Computed values

Compound; Symmetry; Case; Theory; Result
Rh₃Cr; Pm3̄m; (111) face, 8.6 Å film; PBEsol; "DOS within ~0.2 eV of E_F 1.210 states/eV per atom; spin polarisation of the electronic states near the Fermi level 22.76 %; maximum site-projected spin moment 2.469 μB"
PtRh₂Ir; P4/mmm; -; r²SCAN+rVV10; DOS within ~0.4 eV of E_F 1.139 states/eV per atom
CuCd2AlS4; I-4; -; PBEsol; E_f -0.72 eV per atom
SnCdGe₂O₆; C2/c; -; PBEsol; "length of lattice vector a 10.63 Å; b-axis length 10.01 Å; unit cell dimension c 5.370 Å; density 5.598 g cm⁻³; average nearest-neighbor distance ⟨d_NN⟩ 1.837 Å; β (conventional cell) 101.2 degrees"